Simulation summary

| compound | symmetry | method | remark | mixing energy relative to Ru3ZnSi2 and Ru3ZnGe2 in the P4/mmm structure [meV atom⁻¹] |
|---|---|---|---|---|
| Ru6Zn2Si3Ge | No. 107 | r2SCAN meta-GGA | doubtful: the cell and its end members may not have kept one structure | 10.80 |